Computed values

Formula  System  Functional  Remark  Result
Ga2O3 with an amorphous structure  one Kr atom  PBE0-D3(BJ) on r2SCAN+rVV10 geometries  not checked against measurements; a learned potential made the glass  E_sol (most stable site, vs. free gas, < 0 if bound, median of 5 cells) 1.36 eV
GeS2 with an amorphous structure  one N2 molecule  r2SCAN on r2SCAN+rVV10 geometries  not checked against measurements; a learned potential made the glass  E_sol (most stable site, vs. free gas, < 0 if bound, median of 5 cells) 0.01 eV
MgAl2O4 with an amorphous structure  one Kr atom  r2SCAN+rVV10  not checked against measurements; a learned potential made the glass  E_sol (most stable site, vs. free gas, < 0 if bound, median of 5 cells) 2.09 eV; ZPE-corrected solution energy at the most stable site (relative to the free gas, negative if bound, median of 5 cells) 2.11 eV
InGaZnO4 with an amorphous structure  one Kr atom  r2SCAN+rVV10  not checked against measurements; a learned potential made the glass; in some cells the energy may include a settling of the glass  E_sol (most stable site, vs. free gas, < 0 if bound, median of 5 cells) 1.68 eV; ZPE-corrected solution energy at the most stable site (relative to the free gas, negative if bound, median of 5 cells) 1.71 eV
Al3O3N with an amorphous structure  one N2 molecule  PBE0-D3(BJ) on r2SCAN+rVV10 geometries  not checked against measurements; a learned potential made the glass; for the intact gas, which may also react with the glass  E_sol (most stable site, vs. free gas, < 0 if bound, median of 5 cells) 1.80 eV
amorphous HfAl2O5  one Kr atom  rev-vdW-DF2 on r2SCAN+rVV10 geometries  not checked against measurements; a learned potential made the glass; in some cells counted from a lower form of the glass  E_sol (most stable site, vs. free gas, < 0 if bound, median of 5 cells) 1.94 eV
MgSiO3 with an amorphous structure  one H2O molecule  r2SCAN+rVV10  not checked against measurements; a learned potential made the glass; for the intact gas, which may also react with the glass  E_sol (most stable site, vs. free gas, < 0 if bound, median of 5 cells) -1.45 eV; ZPE-corrected solution energy at the most stable site (relative to the free gas, negative if bound, median of 5 cells) -1.32 eV
TiSi2O6 with an amorphous structure  one CH4 molecule  rev-vdW-DF2 on r2SCAN+rVV10 geometries  not checked against measurements; a learned potential made the glass; in some cells counted from a lower form of the glass  E_sol (most stable site, vs. free gas, < 0 if bound, median of 5 cells) -0.27 eV